{"compound": "Mn3CuN", "space_group": "R-3m, rhombohedral", "method": "PBEsol", "remark": "not the ground state", "magnetic moment [μ_B/atom]": 1.06}
{"compound": "Ga2AlP2As", "space_group": "Cm, monoclinic", "system": "(010) surface, slab thickness = 3.9 Å", "method": "PBEsol", "EA [eV]": 3.80}
{"compound": "ordered Mg0.25Zn0.75O", "space_group": "Pm-3m, cubic", "system": "substitutional In on the Zn site, sublattice concentration 1/12", "method": "PBE", "cell parameter a [Å]": 4.364, "mean dopant–neighbour distance over the 6 closest atoms [Å]": 2.205, "ΔV/V (per-atom volumes) [%]": 3.689}
{"compound": "InGaP2", "space_group": "P3m1", "system": "neutral In vacancy, 36-atom cell", "method": "r2SCAN", "remark": "doubtful", "total spin magnetic moment of the cell [μ_B]": 0.250, "largest on-site spin moment [μ_B]": 0.071}
{"compound": "NaH", "space_group": "Fm-3m, cubic", "system": "(110) surface, slab thickness = 6.8 Å", "method": "LDA", "EA [eV]": 1.35}
{"compound": "HfZr2Se6", "space_group": "P-31m, trigonal", "system": "atomically thin sheet, N = 2 layers", "method": "rev-vdW-DF2", "EA [eV]": 5.37}
{"compound": "CuGaSSe", "space_group": "Cc, monoclinic", "method": "PBEsol", "computed energy gap [eV]": 0.42, "measured": "CuGaSSe (I-42d): optical gap = 1.92 eV (absorption)"}
{"compound": "Cu2OSe", "space_group": "P-4m2, tetragonal", "system": "at a (001) biaxial strain of -1.6%, indices referred to the ordered structure's axes", "method": "PBE", "cell parameter a [Å]": 3.200, "lattice parameter c [Å]": 5.968}